Calculated properties

Within r2SCAN+U+rVV10, NiSe2O7 (P-1) is found to have an energy of formation of -0.78 eV per atom.